Computed values

DFT (PBEsol) run on FeCo2Ni2 (I4mm) (remark: without LO-TO splitting) finished: highest optical phonon frequency at Γ = 300 1/cm
DFT (r2SCAN) run on MgCd2Te3 (Cm), point defect Va_Te× (site 5 of 6), cell size N_atoms = 36 finished: average outward displacement of the defect's nearest neighbors = -0.366 angstrom, maximum atomic displacement in the host lattice = 1.244 angstrom
HSE12 run on TaIrSi (Pnma), point defect Zr_Ta, site fraction 1/8 finished: electronic density of states near the Fermi level (within about 0.4 eV) = 0.189 states/eV per atom
AM05 run on cesium sodium iron chloride (Cs2NaFeCl6) (I4/mmm), point defect S_Cl, site fraction 1/18 (remark: doubtful: it includes the strain energy of another functional's geometry) finished: substitutional energy = 2.11 eV
DFT (LDA) run on Ba7Sr4Ca (P-3m1), (10-10) face, 11.7 Å thin film (remark: doubtful: it includes the strain energy of another functional's geometry) finished: surface energy γ = 0.65 J m-2
SOGGA run on Y2ZnSn (P2_1/m), (001) face, 7.9 Å thin film (remark: doubtful: it includes the strain energy of another functional's geometry) finished: surface energy γ = 1.37 J m-2
rSCAN run on arsenopyrite-type rhodium diphosphide (P2_1/c) finished: E_form = -0.70 eV/atom
hybrid DFT (HSE06) run on Rh2NiAl4 (R-3m), (0001) face, 20.0 Å thin film finished: computed bandgap energy = 0.00 eV
DFT (r2SCAN) run on La2Ru3Ni (R-3m) finished: a = 5.302 angstrom, c-axis lattice parameter = 13.45 angstrom
r2SCAN+rVV10 run on MgCu2SiSe4 (Pmn2_1), point defect Co_Cu, site fraction 1/8 (remark: doubtful: it includes the strain energy of another functional's geometry) finished: substitutional energy = 0.68 eV
PBEsol+DMFT run on Ag2V3S6Se (P31m), neutral Se-on-Ag antisite, 36-atom cell finished: largest persistent d-electron local moment in the paramagnet = 0.346 μB, largest unscreened (instantaneous) d-shell local moment = 1.833 μB
hybrid DFT (HSE06) run on Ti8N4O (P-4m2), point defect C_N (site 2 of 3), site fraction 1/8 finished: electronic density of states near the Fermi level (within about 0.4 eV) = 0.415 states/eV per atom
HISS run on Zr2CoPtCu2Al2 (P-4m2) finished: computed bandgap energy = 0.00 eV
PET-OMat-S (machine-learned potential) run on ordered CoGa0.2Al0.8 (P4/mmm) finished: compression modulus = 175 GPa
DFT (r2SCAN) run on Pd3AuSb8 (R-3), (0001) face, 11.3 Å thin film finished: surface energy γ = 0.90 J m-2
DFT (PBEsol) run on CsRb2K2LiBi2 (R-3m) finished: shear modulus (VRH average) = 5.38 GPa, Hill Young's modulus E_H = 13.99 GPa, elastic constant C11 = 25.58 GPa, elastic constant C12 = 8.19 GPa, elastic constant C13 = 3.05 GPa, elastic constant C33 = 25.85 GPa
DFT (LDA) run on CuBiSeTe, 2D sheet finished: ionization energy = 5.18 eV
DFT (PBEsol) run on chalcopyrite ZnSiSb2, (110) face, 6.4 Å thin film (remark: doubtful) finished: WF = 4.80 eV
DFT (PBEsol) run on CaSn2Se3 (C2/m), point defect Cu_Ca, site fraction 1/5 (remark: doubtful: the result may have an error that comes from the set-up or the analysis) finished: average bond length at the dopant site (6 nearest neighbors) = 2.854 angstrom
DFT (r2SCAN) run on Co2BiO6 (P-31m), point defect Bi_Co×, cell size N_atoms = 27 finished: average outward displacement of the defect's nearest neighbors = 0.209 angstrom, maximum atomic displacement in the host lattice = 0.221 angstrom
HSE06+D3(BJ) run on hafnium trisulfide (HfS3) (P2_1/m), point defect Si_S (site 3 of 3), site fraction 1/24 finished: computed maximum bandgap in the neighbourhood of the Fermi energy = 0.692 eV, computed electronic gap between occupied and empty levels = 0.692 eV, cell spin magnetic moment = 2 μB, max. atomic spin moment m_s = 0.613 μB; vs expt.: undoped HfS3 (ZrSe3 type, P21/m): optical gap = 1.95 eV (diffuse reflectance spectroscopy)
DFT (LDA) run on La2Hf3O9 (I23) (remark: doubtful: it includes the strain energy of another functional's geometry) finished: E_form = -3.74 eV/atom
DFT (PBEsol) run on VPdS2 (P-6m2), neutral V vacancy, 36-atom cell, from the pure elements finished: defect formation enthalpy ΔH_f = 4.73 eV
DFT (PBEsol) run on BaAuZnIn (R3m), (11-20) face, 4.5 Å thin film finished: electronic density of states near the Fermi level (within about 0.2 eV) = 0.586 states/eV per atom
TASK run on YSc2N3 (Cmcm), (100) face, 5.7 Å thin film finished: ionization energy = 3.32 eV
hybrid DFT (HSE06) run on Cs2SrZn2Se4 (C2/m), (010) face, 6.3 Å thin film finished: computed lowest direct bandgap = 1.430 eV
DFT (r2SCAN) run on In2S2Se, point defect Va_Se× in a sheet, cell size N_atoms = 35 finished: WF = 5.25 eV
optB86b-vdW run on SnSi7C2Ge6 (Cm), point defect N_C (4-fold site), site fraction 1/6 (remark: doubtful: it includes the strain energy of another functional's geometry) finished: substitutional energy = -0.78 eV
DFT (r2SCAN) run on NbVSn2S6Se2 (Cm) finished: mean interatomic distance between vanadium and its 6 nearest neighbouring atoms = 2.475 angstrom, mean interatomic distance between niobium and its 6 nearest neighbouring atoms = 2.516 angstrom
DFT (PBEsol) run on 2H-barium nickelate, point defect Si_O, site fraction 1/18 finished: computed electronic gap between occupied and empty levels = 0.087 eV
hybrid DFT (HSE06) run on In3Ga2As3Sb2 (Imm2) finished: computed lowest direct bandgap = 0.201 eV
r2SCAN+SOC run on Ta2W5 (R-3m) finished: computed bandgap energy = 0.00 eV